Simulation summary

[r²SCAN+rVV10] rhombohedral Sr₂IrSi (R3m): g(EF) = 0.81 per eV per atom
[DFT-r2SCAN] tetragonal Zr₂Ni₃RhSi₄ (P4̄m2): ρλ product along the least favorable axis = 34.1 ×10⁻¹⁶ Ω m²
[DFT-r2SCAN] orthorhombic NiZn₆ (Cmcm): CIELAB lightness = 83, CIE a* = 1, CIELAB b* = -2, C* value in CIELAB color space = 2
[DFT-r2SCAN] orthorhombic ScVB₃ (Cmcm): ratio of absorption cross-section to particle volume for a small sphere suspended in water at wavelengths of 400 to 700 nm = 13 μm²/μm³, ratio of absorption cross-section to particle volume for a small sphere suspended in water at wavelengths of 700 to 1350 nm = 6.5 μm²/μm³
[DFT-r2SCAN] rhombohedral Nb₇Rh (R3̄m): heat of formation = -0.16 eV/atom
[DFT-r2SCAN] KTiTaO5 (Pnma): mean atoms-in-molecules (AIM) basin volume for K = 20.3 Å^3, mean atoms-in-molecules (AIM) basin volume for Ti = 7.1 Å^3, mean atoms-in-molecules (AIM) basin volume for Ta = 9.5 Å^3, mean atoms-in-molecules (AIM) basin volume for O = 15.1 Å^3
[DFT-r2SCAN] TlGdMo2O8 (P-3m1): in-plane electron effective mass m*ab = 1.1 m_0
[DFT-r2SCAN] orthorhombic K₄Mg₂SnGe (Amm2): Vzz(Mg) = -4.21 ×10²¹ V/m², asymmetry parameter of the electric field gradient at Mg = 0.07, Mg NQCC (absolute value) = 20.3 MHz, max. NQR freq. (Mg) = 6.07 MHz, Vzz(Sn) = 3.44 ×10²¹ V/m², asymmetry parameter of the electric field gradient at Sn = 0.24